## alpha-GeMg2O4, Li_Mg, 4a site (0, 0, 0), most favorable growth conditions for the defect
r2SCAN with HSE06 band edges results
remark: further charges may be stable
formation energy with the Fermi level at midgap: 0.70 eV

## Ge2O6Zr in C2/c, No. 15, Ge_Zr, at the defect's most favorable μ limit
r2SCAN with HSE06 band edges results
formation energy with the Fermi level at midgap: 0.86 eV

## ordered In0.5Al0.5P in P-4m2, No. 115, Mg_Al, at the defect's most favorable μ limit
r2SCAN with HSE06 band edges results
formation energy with the Fermi level at midgap: 0.24 eV

## BBaFO3Zn in P-6, No. 174, V_O, at the defect's most favorable μ limit
r2SCAN with HSE06 band edges results
remark: further charges may be stable
formation energy with the Fermi level at midgap: 1.86 eV

## BiB2O4F in P32, Sn on Bi's site, in the growth that favours it most
r2SCAN with HSE06 band edges results
formation energy with the Fermi level at midgap: 0.98 eV

## CdInPSe in R3m, No. 160, Cd_In, at the defect's most favorable μ limit
r2SCAN+rVV10 with HSE06 band edges results
formation energy with the Fermi level at midgap: 0.59 eV

## AgCd2GaS4 in I-42m, Mg on Ga's site, in the growth that favours it most
r2SCAN with HSE06 band edges results
remark: further charges may be stable
formation energy with the Fermi level at midgap: 0.56 eV

## CdCu2GeTe4 in I-42m, No. 121, Pr_Cd, at the defect's most favorable μ limit
r2SCAN+rVV10 with HSE06 band edges results
formation energy with the Fermi level at midgap: 1.64 eV

## defect chalcopyrite Al2CdTe4 in I-4, No. 82, V_Cd, at the defect's most favorable μ limit
r2SCAN+rVV10 with HSE06 band edges results
formation energy with the Fermi level at midgap: 0.52 eV

## Ag2CdZn3Ga2S8 in P1, Cd on Zn's site, site 1a at 0.49 0.83 0.76, in the growth that favours it most
r2SCAN with HSE06 band edges results
formation energy with the Fermi level at midgap: -0.02 eV

## ordered In0.25Ga0.75N in Cm, No. 8, In_Ga, Wyckoff 2a, (x, y, z) = (0.75, 0, 0.09), μ_i fixed by the compound's decomposition products
r2SCAN with HSE06 band edges results
formation energy with the Fermi level at midgap: 0.05 eV

## Zn2BeO3 in Imm2, Li on Zn's site, in the growth that favours it most
r2SCAN with HSE06 band edges results
remark: further charges may be stable
formation energy with the Fermi level at midgap: 0.23 eV